When VGeSi [I4mm, tetragonal] is calculated with DFT-PBEsol, the volume is 13.4 Å³/atom.
We ran N12 on SrAs3 [C2/m, monoclinic] and found that its volume is 25.0 Å³/atom.
We ran DFT-r2SCAN on AgPt2Y [I4/mmm, tetragonal] and found that its volume is 18.1 Å³/atom.
We ran vdW-DF-C09 on WPtSrO6 [P312, trigonal] and found that its volume is 14.0 Å³/atom.
We ran SevenNet-l3i5 (machine-learned potential) on Cd2Pt2SSe3 [R3m, rhombohedral] and found that its volume is 20.5 Å³/atom.
We ran HSEsol on Mo4W3Ta [Pmm2, orthorhombic] and found that its volume is 15.8 Å³/atom.
We ran rigid-ion Morse (force field) on Sr2GeO4 [Ama2, orthorhombic] (-2% biaxial strain in the (010) plane) and found that its volume is 16.2 Å³/atom.
When Fe4W [Fmmm, orthorhombic] is calculated with DFT-r2SCAN, the volume is 12.4 Å³/atom.